First-principles data

With DFT (r2SCAN), we obtain for Nb2InC in P-3m1 an E_form of -0.41 eV per atom.
Calculations on the Co5Mg2SiB2 (100) surface in P4/mbm (treated as non-magnetic) with DFT (r2SCAN) yield a surface energy γ of 2.63 J/m2.